First-principles data

compound, symmetry, theory, zero-point renormalization of the band gap [meV], band gap renormalization at room temperature relative to the static lattice [meV], Eg temp. coefficient (near 300 K) [meV/K]
RhTaO4, I41md, "PBEsol's harmonic phonons, and in part a learned potential's expansion of a structure that it relaxed and DFT didn't", -244, -335, -0.526